Crystal, Theory, Remark, Result
a-As₃₀Ge₉Se₆₁, r²SCAN+rVV10, a learned potential made the glass, mass density 4.335 g/cm³; E-modulus 14.8 GPa; average coordination number Z 2.49; average nearest-neighbor bond length 2.416 Å; energy of formation ΔEf -0.0831 eV/atom
"a-SnO₂-In₂O₃-Ga₂O₃-SiO₂ (20 mol% SiO₂, 17.3 mol% In₂O₃ and 16 mol% Ga₂O₃, balance SnO₂)", r²SCAN with HSE06's shift, a learned potential made the glass, computed optical band gap (Tauc) 2.86 eV; refractive index at 633 nm 1.948
a-C₀.₆₄Si₀.₂N₀.₁₁H₀.₀₅ (mass density 2.029 g cm⁻³), r²SCAN+rVV10, a learned potential made the glass, E-modulus 140 GPa; average coordination number Z 3.17; average nearest-neighbor bond length 1.645 Å; energy of formation ΔEf 0.275 eV/atom; pressure -2.9 GPa
a-Ge₄₄S₁₈Se₁₄Te₂₄, DFT-r2SCAN, a learned potential made the glass, static relative permittivity 19.3
a-Ge₁₆Sb₂₇Se₁₄Te₄₃, r²SCAN with HSE06's shift, a learned potential made the glass, refractive index at 1550 nm 4.596
amorphous B₂₀Co₆₅Si₁₅ alloy, DFT-r2SCAN, a learned potential made the glass, mass density 7.594 g/cm³; average coordination number Z 11.8; average nearest-neighbor bond length 2.392 Å; energy of formation ΔEf -0.0915 eV/atom
"a-SiO₂-TiO₂-Li₂O (25.9 mol% TiO₂ and 8.1 mol% Li₂O, balance SiO₂)", DFT-r2SCAN, a learned potential made the glass, static relative permittivity 6.74
"a-In₂O₃-SnO₂-ZnO-Ga₂O₃ (20.6 mol% SnO₂, 20.6 mol% ZnO and 9.5 mol% Ga₂O₃, balance In₂O₃)", r²SCAN+rVV10, a learned potential made the glass, mass density 6.569 g/cm³; E-modulus 115 GPa; average cation coordination 5.46; average nearest-neighbor bond length 2.110 Å; energy of formation ΔEf -1.79 eV/atom
amorphous B₂O₃-doped SiO₂ (19 mol% B₂O₃), DFT-r2SCAN, a learned potential made the glass, static relative permittivity 3.59
amorphous Zn52Al25Ge15In8 oxide, DFT-r2SCAN, a learned potential made the glass, static relative permittivity 11.3
"a-TiO₂-Nb₂O₅-SiO₂-Ta₂O₅ (36.8 mol% SiO₂, 19 mol% Nb₂O₅ and 3.7 mol% Ta₂O₅, balance TiO₂)", r²SCAN+rVV10, a learned potential made the glass, mass density 3.669 g/cm³; E-modulus 68.4 GPa; average cation coordination 4.92; average nearest-neighbor bond length 1.843 Å; energy of formation ΔEf -3.01 eV/atom
"a-Ta₂O₅-Al₂O₃-ZrO₂ (36 mol% Ta₂O₅ and 24 mol% Al₂O₃, balance ZrO₂)", r²SCAN with HSE06's shift, a learned potential made the glass, computed optical band gap (Tauc) 4.98 eV; refractive index at 633 nm 2.004
"a-Ta₂O₅-HfO₂-SiO₂-ZrO₂ (27.5 mol% HfO₂, 17.4 mol% SiO₂ and 10.1 mol% ZrO₂, balance Ta₂O₅)", r²SCAN+rVV10, a learned potential made the glass, mass density 6.938 g/cm³; E-modulus 94.2 GPa; average cation coordination 5.51; average nearest-neighbor bond length 1.969 Å; energy of formation ΔEf -3.15 eV/atom
"a-Ga₂O₃-ZnO-ZrO₂ (35 mol% ZrO₂ and 25 mol% Ga₂O₃, balance ZnO)", r²SCAN+rVV10, a learned potential made the glass, mass density 5.369 g/cm³; E-modulus 109 GPa; average cation coordination 4.97; average nearest-neighbor bond length 2.003 Å; energy of formation ΔEf -2.43 eV/atom
"a-SiO₂-ZrO₂-Al₂O₃-TiO₂ (27.1 mol% ZrO₂, 13 mol% Al₂O₃ and 7.9 mol% TiO₂, balance SiO₂)", DFT-r2SCAN, a learned potential made the glass, static relative permittivity 8.52
"a-Al₂O₃-SnO₂-ZnO (31.2 mol% ZnO and 25 mol% Al₂O₃, balance SnO₂)", DFT-r2SCAN, a learned potential made the glass, static relative permittivity 12.9
"a-SiO₂-ZrO₂-MgO-TiO₂ (25 mol% ZrO₂, 5 mol% MgO and 5 mol% TiO₂, balance SiO₂)", r²SCAN with HSE06's shift, a learned potential made the glass, computed optical band gap (Tauc) 5.07 eV; refractive index at 633 nm 1.689
"a-Al₂O₃-Y₂O₃-HfO₂ (30.5 mol% HfO₂ and 26.3 mol% Y₂O₃, balance Al₂O₃)", DFT-r2SCAN, a learned potential made the glass, static relative permittivity 13.7
a-Ta₀.₈₂Hf₀.₁₈O₂.₄₁, DFT-r2SCAN, a learned potential made the glass, static relative permittivity 18.7
a-Ga₀.₃₉Zn₀.₃₅In₀.₂₆O₁.₃₂₅, r²SCAN+rVV10, a learned potential made the glass, mass density 5.822 g/cm³; E-modulus 108 GPa; average cation coordination 4.74; average nearest-neighbor bond length 2.008 Å; energy of formation ΔEf -1.80 eV/atom
a-Ge₄₀S₃₆Se₂₄, r²SCAN+rVV10, a learned potential made the glass, mass density 3.701 g/cm³; E-modulus 23.7 GPa; average coordination number Z 2.78; average nearest-neighbor bond length 2.331 Å; energy of formation ΔEf -0.215 eV/atom
amorphous Na₂O/ZnO-doped SiO₂ (17.6 mol% Na₂O and 5.9 mol% ZnO), r²SCAN with HSE06's shift, a learned potential made the glass, computed optical band gap (Tauc) 5.47 eV; refractive index at 633 nm 1.496
a-Ge₁₂Sb₂₂Se₅₉Si₇, r²SCAN with HSE06's shift, a learned potential made the glass, refractive index at 1550 nm 2.887
amorphous Si54H46 at 2.156 g/cm³, DFT-r2SCAN, a learned potential made the glass, static relative permittivity 12.8